According to PBEsol+D3, AlInO<sub>3</sub> in C2/m, No. 12 (remark: doubtful: it includes the strain energy of another functional's geometry) has a ΔE<sub>mix</sub> vs. C2/m In<sub>2</sub>O<sub>3</sub> and C2/m Al<sub>2</sub>O<sub>3</sub> of 2.319 meV per atom.